DFT results

Formula & Space group & System & Method & Result \\
\hline
Cs2Li2HfSe4 & C222 & neutral Hf interstitial, 36-atom cell & HSE06 hybrid DFT & calculated maximum gap around the Fermi energy 2.313 eV; calculated gap between the highest occupied and lowest unoccupied levels 0.733 eV \\
In2AlGa3P6 & Cm & - & r2SCAN meta-GGA & calculated density 4.067 g cm⁻³; mean nearest-neighbour distance 2.319 Å; a-axis lattice constant 13.37 Å; b 3.933 Å; lattice parameter c 11.27 Å; β (conventional cell) 116.1 degrees \\